Computed values

compound & symmetry & case & method & result & experiment \\
\hline
MgAl$_2$H$_8$ (magnesium alanate) & P-3m1 & - & r2SCAN & magnetization M 0.00 Bohr magnetons per atom & - \\
CoTa2O6 & C2/c & - & r²SCAN+U & formation enthalpy -2.80 eV/atom & - \\
Al$_5$Bi$_2$Se$_8$Br$_5$ & P3m1 & - & HSE06 & computed band gap 1.57 eV & - \\
K2HfS3 & Cmc21 & - & r²SCAN+rVV10 & reaction energy for loss of sulfur as a solid 3.02 eV/atom; first-step mass loss due to S release 9.1 % & - \\
La$_2$NaSbO$_6$ & P2$_1$/c & - & PBE & volume 14.3 Å³ per atom & - \\
B1 lithium fluoride & - & - & r2SCAN & dE_g/dT near 300 K (fixed lattice, r2SCAN phonons) -1.323 meV/K & - \\
Cs4IrO4 & C2/m & - & a test of r²SCAN's magnetic order (no splitting calculated) & average altermagnetic spin splitting (HSE06) 0.000 eV & - \\
RuO2 & P42/mnm & - & r2SCAN & computed band gap 0.00 eV & band gap = 0 eV (rutile, metallic, no gap) \\
Ti4Ga3 & P6/mmm & compare: mixture & BEEF-vdW & DFT formation energy E$_{form}$ (BEEF-vdW) -0.389 eV/atom; BEEF-vdW ensemble spread in E$_{form}$ 0.106 eV/atom; spread of ΔE = E − E(competing-phase mixture) 21 meV atom⁻¹; fraction of ensemble samples in which its formation from the competing phases is energetically favourable 11 % & - \\
NaCu3Te2 & R-3m & - & r²SCAN+rVV10 & volume 20.2 Å³ per atom & - \\
Cr$_3$Ni$_2$Li$_4$O$_9$ & C2 & - & r²SCAN+U & maximum atomic magnetic moment μ$_{max}$ 2.31 Bohr magnetons; magnetic polarization J 0.91 T; magnitude of the spin polarization at the Fermi level 100 %; energy gain of the FM state over the most stable alternative spin configuration 15 meV per magnetic atom & - \\
Cr2TiO6 & P42/mnm & - & r2SCAN & crystal density 4.69 g/cm^3; atomization energy per atom 5.70 eV/atom; electronic DOS g(E$_F$) 0.27 per eV per atom & - \\
Al(SeO3)Br·6H2O & R3c & - & HSE06 & computed band gap 5.75 eV & - \\
RbY2AsS2 & P-3m1 & - & r2SCAN & formation enthalpy -2.04 eV/atom & - \\
CdPoO$_3$ & Cc & - & r²SCAN+rVV10 & bulk modulus K 69 GPa & - \\
Co$_4$SrCsO$_7$ & R3 & - & r²SCAN+U & volume 14.7 Å³ per atom & - \\